ordered Fe2Sb0.5As0.5 in P4mm, -3.6% (110) biaxial strain by PBE => D(E) averaged from about 0.2 eV below to about 0.2 eV above EF 0.860 states/eV per atom, spin polarisation in the vicinity of the Fermi level -31.96 %, largest atomic spin magnetic moment 2.318 μB
MoAg in Pmma by rev-vdW-DF2 => D(E) averaged from about 0.2 eV below to about 0.2 eV above EF 0.831 states/eV per atom, average vF 3.867 10⁵ m/s
ordered Mo0.5W0.5PBr in P-6m2 by LDA => D(E) averaged from about 0.2 eV below to about 0.2 eV above EF 0.900 states/eV per atom
WReTe4 in P-6m2 by PBE => D(E) averaged from about 0.2 eV below to about 0.2 eV above EF 0.596 states/eV per atom
rock-salt VO in Fm-3m, on the lattice of VN by PBEsol => D(E) averaged from about 0.2 eV below to about 0.2 eV above EF 1.083 states/eV per atom, average vF 4.702 10⁵ m/s, largest atomic spin magnetic moment 0.001 μB
TaNbC2 in P-6m2 by RPBE => D(E) averaged from about 0.2 eV below to about 0.2 eV above EF 0.837 states/eV per atom
WSiC2 in P3m1, +0.75% biaxial strain in the (0001) plane by PBEsol+SOC => D(E) averaged from about 0.2 eV below to about 0.2 eV above EF 0.254 states/eV per atom, average vF 4.606 10⁵ m/s
BaCr2Bi2O in P4/mmm by PBEsol => D(E) averaged from about 0.2 eV below to about 0.2 eV above EF 0.770 states/eV per atom, spin polarisation in the vicinity of the Fermi level 60.69 %, largest atomic spin magnetic moment 2.784 μB
ZrMoP2 in Imm2, uniaxial [001] strain of +1.5% by optB88-vdW => D(E) averaged from about 0.2 eV below to about 0.2 eV above EF 0.329 states/eV per atom, elastic strain energy 2.194 meV per atom, σ_uniaxial (tensile > 0) 2.578 GPa
BSb in Pm-3m by RPBE => D(E) averaged from about 0.2 eV below to about 0.2 eV above EF 0.490 states/eV per atom, average vF 13.50 10⁵ m/s
ordered W0.5Mo0.5C in P63/mmc by PBEsol => D(E) averaged from about 0.2 eV below to about 0.2 eV above EF 0.282 states/eV per atom
K2BiNbO6 in Pm, using the K2TaNbO6 cell parameters by PBEsol (remark: doubtful) => D(E) averaged from about 0.2 eV below to about 0.2 eV above EF 0.056 states/eV per atom
MoReTe4, freestanding sheet by PBE => D(E) averaged from about 0.2 eV below to about 0.2 eV above EF 0.370 states/eV per atom
Zr2FeBiTe2 in P-4m2, -1.5% (001) biaxial strain by PBEsol => D(E) averaged from about 0.2 eV below to about 0.2 eV above EF 0.850 states/eV per atom, spin polarisation in the vicinity of the Fermi level -12.91 %, largest atomic spin magnetic moment 2.382 μB, elastic strain energy 5.079 meV per atom, mean in-plane stress (negative in compression) -2.476 GPa
Ga4NAs3 in P3m1 by PBE => D(E) averaged from about 0.2 eV below to about 0.2 eV above EF 0.088 states/eV per atom
Na2NiGeO4 in P-3m1 by PBEsol => D(E) averaged from about 0.2 eV below to about 0.2 eV above EF 0.529 states/eV per atom, spin polarisation in the vicinity of the Fermi level 27.99 %, largest atomic spin magnetic moment 0.604 μB